Simulation summary

DFT (r2SCAN) predicts that a near-interface oxygen vacancy in the Al2O3/As-terminated In0.5Ga0.5As(001) stack (3.6 Å into the amorphous Al2O3 from interface 2, the lower As-terminated (001) face of In0.5Ga0.5As against Al2O3, at a site bonded to 3 Al) (remark: one site in one model; includes a wider rearrangement of the stack; not converged with the cell's size; a lower structure may be missing; the same calculation in HSE06 missed its lab check) has an effective correlation energy U_eff at charge state +1 of -1.33 eV.